Simulation summary

Task: estimate the DFT (r2SCAN) result for Ba5 Na2 Si32 Sr10 (P1).
Answer: V/N 27 Å³/atom

Task: estimate the DFT (r2SCAN) result for Ge1 O3 Sr2 (P-1).
Answer: computed bandgap energy 2.4 eV

Task: estimate the r2SCAN+rVV10 result for Co1 Ni2 P2 S2 Zn2 (P1).
Answer: V/N 15 Å³/atom

Q: What does r2SCAN+U give for LiVO2 (C2/m)?
A: The formation energy per atom is -2.5 eV per atom.

Q: What does r2SCAN+rVV10 give for O5 Si1 Sn2 Zn1 (P2$_{1}$)?
A: The formation energy per atom is -2.0 eV per atom.

Q: What does DFT (r2SCAN) give for In2 Rb1 (Pm-3m)?
A: The density ρ is 4.08 g/cm^3, the energy relative to competing phases is 42 meV per atom, the cohesive energy per atom is 2.07 eV per atom and the electronic density of states at the Fermi level N(E$_{F}$) is 0.39 per eV per atom.

Task: estimate the DFT (r2SCAN) result for Ba6Lu4O10(O2)3 (P-1) (remark: the magnetic order is undecided).
Answer: maximum atomic magnetic moment μ$_{max}$ 0.32 Bohr magnetons, μ$_{0M}$ 0.05 T and energy change from FM to the most stable non-FM ordering 0.0 meV per magnetic atom

Q: What does DFT (r2SCAN) give for Fe1 K3 O2 (P4$_{1}$2$_{1}$2)?
A: The net spin moment is 0.0 μB/atom.

Q: What does DFT (r2SCAN) give for ScFeOs2 (Fm-3m)?
A: The V/N is 15 Å³/atom.

Q: What does DFT (r2SCAN) give for CrFe2P3 (Pnma)?
A: The formation energy per atom is -0.4 eV per atom.

Task: estimate the DFT (r2SCAN) result for Ni2 Si1 V3 (Fd-3m).
Answer: elastic shear modulus 110.3 GPa and E 279 GPa

Q: What does r2SCAN+rVV10 give for Mg1 Pt2 S4 Zn1 (P-4m2)?
A: The V/N is 20 Å³/atom.

Q: What does r2SCAN+rVV10 give for As3 Sc1 W1 (Cm)?
A: The net spin moment is 0.0 μB/atom.

Task: estimate the r2SCAN+rVV10 result for Mn1 Ni1 Si2 Ti2 (P2$_{1}$/m).
Answer: elastic shear modulus 104 GPa and E 256 GPa

Q: What does r2SCAN+U+rVV10 give for Bi1 Co1 Ge1 O5 (C2/c)?
A: The V/N is 12 Å³/atom.

Q: What does r2SCAN+rVV10 give for In$_{2}$Se$_{3}$ (indium sesquiselenide) (P2$_{1}$/m) (no spin)?
A: The computed bandgap energy is 1.1 eV.
When In2Se3 (phase not stated) is measured, the band gap is 1.25 eV (298 K).